DFT results

Ba5InGe2 in I4/mcm | r2SCAN meta-GGA | resistivity times mean free path along worst axis: 128 ×10⁻¹⁶ Ω m² | spin polarisation of current: -8 %
Ni3AgN in Pm-3m | r2SCAN meta-GGA (remark: metallic, and in good metals electrons carry most of the heat) | bulk over shear modulus: 2.75 | longitudinal sound speed: 5.83 km/s | transverse sound speed: 2.88 km/s | mean sound speed: 3.24 km/s | Debye temperature: 434 K | minimum lattice thermal conductivity: 1.3 W/(m K)
LaPd₂F₁₁ in No. 140 | r2SCAN meta-GGA | hole mass (in the ab plane): 3.0 m_e | hole mass (along c): 34 m_e
NaBa3OsO6 in R-3c | r2SCAN meta-GGA | hole mass (in the ab plane): 16 m_e | hole mass (along c): 14 m_e
YMgZn₄ in No. 216 | r2SCAN meta-GGA | permittivity at 633 nm (ε1): -22 | permittivity at 633 nm (ε2): 29
AlIrF6 in R-3 | r²SCAN with spin–orbit coupling | valence split off energy: 0.76 eV | valence spin splitting: 0.00 meV | valence spin splitting coefficient α: 0.00 eV Å | conduction spin splitting: 0.00 meV | conduction spin splitting coefficient α: 0.00 eV Å
C14H10CuN2O8 in P-1 | r²SCAN+rVV10 | site moments (Cu): 0.67 μB
KNaAmF₆ in No. 2 | HSE06 hybrid DFT | calculated band gap: 3.21 eV
K3Cu2CoF9 in P4/mmm | r²SCAN+U | magnetisation: 0.059 T | spin polarisation at Fermi level: 100 %
MgHfZr6 in P4/mmm | r2SCAN meta-GGA | resistivity times mean free path along worst axis: 22.1 ×10⁻¹⁶ Ω m²
CdSn₅Br₁₂ in No. 12 | r²SCAN+rVV10 | electrons per atom (filled shells, Cd 4d): 10 | band centre from the valence band top (filled shells, Cd 4d): -7.99 eV | electrons per atom (filled shells, Sn 5s): 2.0 | band centre from the valence band top (filled shells, Sn 5s): -4.91 eV | electrons per atom (filled shells, Sn 5p): 1.4 | electrons per atom (filled shells, Br 4p): 5.4
MgZn₂(AsO₄)₂ in No. 14 | r²SCAN with spin–orbit coupling | valence spin splitting: 0.00 meV | valence spin splitting coefficient α: 0.00 eV Å | conduction spin splitting: 0.00 meV | conduction spin splitting coefficient α: 0.00 eV Å
ordered LaGa₀.₈Al₀.₂ in No. 123 | r2SCAN meta-GGA | states at the Fermi level per eV per atom of its element (La 5d): 0.45 | states at the Fermi level per eV per atom of its element (La 4f): 0.057 | states at the Fermi level per eV per atom of its element (Ga 4s): 0.030 | states at the Fermi level per eV per atom of its element (Ga 4p): 0.22 | states at the Fermi level per eV per atom of its element (Al 3p): 0.18
FeNiPdPt in No. 119 | r2SCAN meta-GGA | mean Bader basin volume (Fe): 10.0 Å³ | mean Bader basin volume (Ni): 10.8 Å³ | mean Bader basin volume (Pd): 15.0 Å³ | mean Bader basin volume (Pt): 17.8 Å³
TiTaPd2 in P4/mmm | r2SCAN meta-GGA | colour CIELAB (L*): 80 | colour CIELAB (a*): 2 | colour CIELAB (b*): 11 | colour CIELAB (C*): 11
MgTaN₂ in No. 123 | r2SCAN meta-GGA (remark: metallic, and in good metals electrons carry most of the heat) | electronic thermal conductivity by Wiedemann Franz at 300 K (PBEsol): 59 W/(m K) | bulk over shear modulus: 1.38 | longitudinal sound speed: 7.55 km/s | transverse sound speed: 4.59 km/s | mean sound speed: 5.07 km/s | Debye temperature: 697 K | minimum lattice thermal conductivity: 2.0 W/(m K)